CeOBr2 in P63/mmc was studied in r²SCAN+rVV10, where its maximum directional lattice thermal conductivity at 300 K from the Boltzmann transport equation with r2SCAN equals 4.56 W/(m·K).

Within r2SCAN, CaAlO(BO3) in Ccc2 is found to have a maximum directional lattice thermal conductivity at 300 K from the Boltzmann transport equation with r2SCAN of 4.61 W/(m·K).

Within r2SCAN, SrAl9ZrO15(BO3) in P63/m is found to have a maximum directional lattice thermal conductivity at 300 K from the Boltzmann transport equation with r2SCAN of 8.55 W/(m·K).

Within r2SCAN, ZnBeSi2N4 in Pc (temperature: 300) is found to have a maximum directional lattice thermal conductivity at 300 K from the Boltzmann transport equation with r2SCAN of 40.93 W/(m·K), an average lattice thermal conductivity κ_L at 300 K without isotope scattering (Boltzmann transport equation, r2SCAN) of 39.16 W/(m·K), a fractional four-phonon contribution to the inverse lifetime of heat-carrying phonons at 300 K from Boltzmann transport theory at the r2SCAN level of 1.8 %, a r2SCAN BTE mean free path Λ_50 at 50% thermal conductivity accumulation at 300 K of 268.8 nm, a lattice contribution to the thermal conductivity along a at 300 K (Boltzmann transport, r2SCAN functional) of 35.20 W/(m·K) and a phonon thermal conductivity along b at 300 K from r²SCAN Boltzmann transport calculations of 36.06 W/(m·K).

Within r2SCAN, AgAl3As2Te2 in P-4m2 is found to have a maximum directional lattice thermal conductivity at 300 K from the Boltzmann transport equation with r2SCAN of 3.82 W/(m·K).

Within r2SCAN, CsNdZnTe3 in Cmcm is found to have a maximum directional lattice thermal conductivity at 300 K from the Boltzmann transport equation with r2SCAN of 1.24 W/(m·K).

Within r²SCAN+rVV10, Cu2HgSiS4 in I-42m is found to have a maximum directional lattice thermal conductivity at 300 K from the Boltzmann transport equation with r2SCAN of 1.86 W/(m·K).

Within r²SCAN+rVV10, BeAl2SiN4 in I-42m is found to have a maximum directional lattice thermal conductivity at 300 K from the Boltzmann transport equation with r2SCAN of 128.43 W/(m·K).

Within r2SCAN, CaGeO3 perovskite in Pnma is found to have a maximum directional lattice thermal conductivity at 300 K from the Boltzmann transport equation with r2SCAN of 9.25 W/(m·K).

Ag3Cu3P2S8 in P1 was studied in r²SCAN+rVV10, where its maximum directional lattice thermal conductivity at 300 K from the Boltzmann transport equation with r2SCAN equals 0.62 W/(m·K).

wurtz-stannite Cu2CdSiSe4 was studied in r²SCAN+rVV10, where its maximum directional lattice thermal conductivity at 300 K from the Boltzmann transport equation with r2SCAN equals 3.18 W/(m·K).

Within r2SCAN, Li2MgO2 in P-3m1 is found to have a maximum directional lattice thermal conductivity at 300 K from the Boltzmann transport equation with r2SCAN of 19.62 W/(m·K).

Within r2SCAN, Hf2TiO6 in Pbcn (temperature: 300, grain: 20) is found to have a maximum directional lattice thermal conductivity at 300 K from the Boltzmann transport equation with r2SCAN of 4.49 W/(m·K), an average lattice thermal conductivity κ_L at 300 K without isotope scattering (Boltzmann transport equation, r2SCAN) of 3.89 W/(m·K), a fractional four-phonon contribution to the inverse lifetime of heat-carrying phonons at 300 K from Boltzmann transport theory at the r2SCAN level of 3.8 %, a r2SCAN BTE mean free path Λ_50 at 50% thermal conductivity accumulation at 300 K of 21.0 nm, a lattice contribution to the thermal conductivity along a at 300 K (Boltzmann transport, r2SCAN functional) of 4.42 W/(m·K) and a phonon thermal conductivity along b at 300 K from r²SCAN Boltzmann transport calculations of 2.63 W/(m·K).

Au4GeO4 in P42/n was studied in r2SCAN, where its maximum directional lattice thermal conductivity at 300 K from the Boltzmann transport equation with r2SCAN equals 2.46 W/(m·K).

TiSn2O6 in P42/mnm was studied in r2SCAN, where its maximum directional lattice thermal conductivity at 300 K from the Boltzmann transport equation with r2SCAN equals 21.24 W/(m·K).

LiCrGeO4 in P4122 (temperature: 300) was studied in r2SCAN (remark: without scattering by spins), where its maximum directional lattice thermal conductivity at 300 K from the Boltzmann transport equation with r2SCAN equals 26.69 W/(m·K), its average lattice thermal conductivity κ_L at 300 K without isotope scattering (Boltzmann transport equation, r2SCAN) equals 27.31 W/(m·K), its lattice contribution to the thermal conductivity along a at 300 K (Boltzmann transport, r2SCAN functional) equals 26.61 W/(m·K), its phonon thermal conductivity along b at 300 K from r²SCAN Boltzmann transport calculations equals 26.61 W/(m·K) and its c-axis lattice thermal conductivity at 300 K from the Boltzmann transport equation with r2SCAN equals 26.69 W/(m·K).